{"formula": "SrSnSe2", "sg": "R-3m", "xc": "r²SCAN+rVV10", "hole effective mass in the lightest direction [m₀]": 0.34, "largest principal effective mass of holes [m₀]": 0.42, "valence-band DOS effective mass [m₀]": 0.36, "VB1–VB2 splitting at the VBM [eV]": 1.36, "minimum VB1–VB2 splitting over states near the VBM [eV]": 1.25, "energy separation between the VBM and the opposite-spin valence band edge [eV]": 0.00}